## K3W2Co4As6 (I-4m2)
DFT (r2SCAN) results
energy of formation: -0.29 eV per atom

## rhombohedral RbCsO (R-3m, No. 166)
rev-vdW-DF2 results
energy of formation: -1.09 eV per atom

## tetragonal CoMgSi (P4/nmm, No. 129)
DFT (r2SCAN) results
energy of formation: -0.32 eV per atom

## orthorhombic NiTh (Pnma, No. 62)
DFT (PBE) results
energy of formation: -0.44 eV per atom

## monoclinic CdSb2S4 (C2/m, No. 12)
DFT (r2SCAN) results
energy of formation: -0.43 eV per atom